We ran DD-RSH-CAM on interstitial Ti in 2H-MoTe2 (P63/mmc) and found that its distance from the Ti atom to its nearest neighbour, Te (charge +2) is 2.80 Å, its distance from the Ti atom to its nearest neighbour, Mo (charge 0) is 2.42 Å, its distance from the Ti atom to its nearest neighbour, Mo (charge -1) is 2.60 Å and its distance from the Ti atom to its nearest neighbour, Mo (charge -2) is 2.64 Å.